Simulation summary

Compound & Symmetry & Theory & Electronic density of states near the Fermi level (within about 0.2 eV) [states/eV per atom] & Voigt–Reuss–Hill shear modulus [GPa] & Young's modulus (Voigt–Reuss–Hill average) [GPa] & Elastic modulus C11 [GPa] & Elastic modulus C12 [GPa] & Elastic modulus C13 [GPa] \\
\hline
Y₃Mg₂Al & P4/mmm, #123 & GGA-PBEsol & 0.974 & 28.52 & 72.04 & 68.23 & 39.99 & 43.66 \\